First-principles data

Calculations on Cl₆InRbSn in P312 with PET-OMAD-S (machine-learned potential) yield a bulk modulus of 13 GPa.
With PBEsol, we obtain for the (001) facet of marrite (AgAsPbS₃) (7.2 Å thick) a surface energy γ of 0.3 J/m².
With HSE06+D3, we obtain for AtIN₂Zr₂ in C2/c a density of 6.026 g/cm³, an average nearest-neighbor distance of 2.426 Å, an a of 7.494 Å, a cell parameter along the b axis of 19.67 Å, a unit-cell edge length c of 5.548 Å and a β angle of the conventional unit cell of 132.5 deg.
Calculations on La₂O in P4/mmm with MS-B86bl yield a near-Fermi-level density of states (DOS, window half-width ≈ 0.4 eV) of 0.887 states/eV per atom.